Simulation summary

Pd$_2$HfS$_6$ in R-3m / r2SCAN+rVV10 / compression modulus: 42 GPa
Ba3AsN in Pnma / r2SCAN+rVV10 / compression modulus: 42 GPa
HgAs in P-3m1 / r2SCAN+rVV10 / compression modulus: 26 GPa
BeB$_2$S$_4$ in I-42m / r2SCAN meta-GGA / compression modulus: 101 GPa
PbHfS3 in Pnma / r2SCAN+rVV10 / compression modulus: 86 GPa
ordered In$_{0.5}$Ga$_{0.5}$S in R3m / r2SCAN+rVV10 / compression modulus: 33 GPa
MgNb$_2$N$_3$ in P6$_3$22 / r2SCAN meta-GGA / compression modulus: 277 GPa
ordered Mg$_{0.8}$Zn$_{0.2}$O in I4/m / r2SCAN meta-GGA / compression modulus: 172 GPa
Y$_2$WN$_4$ in Pnma / r2SCAN meta-GGA / compression modulus: 135 GPa
(ClF$_2$)(PF$_6$) in C2/c / r2SCAN+rVV10 / compression modulus: 15 GPa
dialuminium titanium pentaoxide in P-1 / r2SCAN meta-GGA / compression modulus: 228 GPa
Cd$_3$Si$_6$As$_8$ in P4$_3$32 / r2SCAN+rVV10 / compression modulus: 56 GPa
Cs$_2$CaH$_4$ in I4/mmm / r2SCAN meta-GGA / compression modulus: 16 GPa
SrGe$_3$Si$_4$ in Cm / r2SCAN meta-GGA / compression modulus: 64 GPa
Th3O4S in R-3m / r2SCAN+rVV10 / compression modulus: 160 GPa
K$_4$Hf$_2$(O$_2$)F$_{10}$ in C2/m / r2SCAN+rVV10 / compression modulus: 49 GPa
Hf$_3$BeB$_5$ in P-62m / r2SCAN meta-GGA / compression modulus: 233 GPa
Ba$_8$Fe$_7$GaSi$_4$O$_{28}$ in P2 / r2SCAN+U / compression modulus: 87 GPa
CsFe$_4$Te$_4$ in Pmmm / r2SCAN meta-GGA / compression modulus: 18 GPa
ZnPdO$_2$ in P4$_2$/mmc / r2SCAN meta-GGA / compression modulus: 164 GPa
Hg3Cd2ZnP12 in C2221 / r2SCAN+rVV10 / compression modulus: 47 GPa
ScTiN$_2$ in R-3m / r2SCAN meta-GGA / compression modulus: 254 GPa
AcPtSb in P6$_3$/mmc / r2SCAN meta-GGA / compression modulus: 91 GPa
Ba2Mg2TiP4 in P42/mcm / r2SCAN+rVV10 / compression modulus: 45 GPa